Simulation summary

According to r2SCAN, GaLi$_2$Pt in No. 216 has a net spin moment of 0.00 Bohr magnetons per atom.
At the r²SCAN+rVV10 level, Bi$_3$O$_2$S$_3$ in No. 139 shows a net spin moment of 0.00 Bohr magnetons per atom.
According to r2SCAN, Li3FeSb2 in I-42d has a net spin moment of 0.00 Bohr magnetons per atom.
According to r2SCAN, MnNiSb$_2$ in No. 164 has a net spin moment of 0.00 Bohr magnetons per atom.
At the r²SCAN+U+rVV10 level, Br$_3$NiRb in No. 194 shows a net spin moment of 0.00 Bohr magnetons per atom.
According to r²SCAN+rVV10, Ni$_2$Ta$_3$Te$_4$ in No. 10 has a net spin moment of 0.00 Bohr magnetons per atom.
At the r2SCAN level, Co$_2$H$_2$Ti$_3$ in No. 139 shows a net spin moment of 0.27 Bohr magnetons per atom.
According to r2SCAN, Li3Sc2S4Cl in R-3m has a net spin moment of 0.00 Bohr magnetons per atom.
According to r²SCAN+rVV10, Bi$_2$Cl$_3$InTe$_3$ in No. 157 has a net spin moment of 0.00 Bohr magnetons per atom.
According to HSEsol, CdGeLi$_2$Se$_4$ in No. 111 has a net spin moment of 0.00 Bohr magnetons per atom.
At the r²SCAN+U level, Li4CoRuO6 in C2 shows a net spin moment of 0.00 Bohr magnetons per atom.
At the r²SCAN+U level, CrLi$_2$MnO$_4$ in No. 12 shows a net spin moment of 0.00 Bohr magnetons per atom.
According to r2SCAN, PdScZn in No. 63 has a net spin moment of 0.00 Bohr magnetons per atom.
According to PBE, CeHf$_2$O$_6$ in No. 136 has a net spin moment of 0.00 Bohr magnetons per atom.
At the r2SCAN level, HMoSnV$_2$ in No. 40 shows a net spin moment of 0.00 Bohr magnetons per atom.
According to r2SCAN, Eu3BN3 in P4/mmm has a net spin moment of 3.00 Bohr magnetons per atom.